Calculated properties

optB88-vdW//r²SCAN+rVV10 run on amorphous SiO2 after drying, with exposed, strained Si and a free OH coverage of 1.4 per nm², tetrakis(dimethylamido)hafnium adsorbed on a full inhibitor layer of aniline (bound by aniline → C6H6N* + H*; 1.4 per nm²), 1.45 nm² periodic slab model (remark: not checked against measurements; one patch of a glass that a learned potential made; the slab has a lower form) finished: adsorption energy for molecular (undissociated) adsorption, negative if favorable = -2.08 eV
rev-vdW-DF2//r²SCAN+rVV10 run on native oxide of tungsten, modeled as amorphous WO3 with 4.1 OH per nm², HfCl4 adsorbed on a full inhibitor layer of trimethoxy(propyl)silane (bound by Si(nPr)(OMe)3 + H* → SiC5H13O2* + CH4O; 2.0 per nm²), less one molecule per cell,, 1.46 nm² periodic slab model (remark: not checked against measurements; one patch of a glass that a learned potential made) finished: adsorption energy for molecular (undissociated) adsorption, negative if favorable = -1.30 eV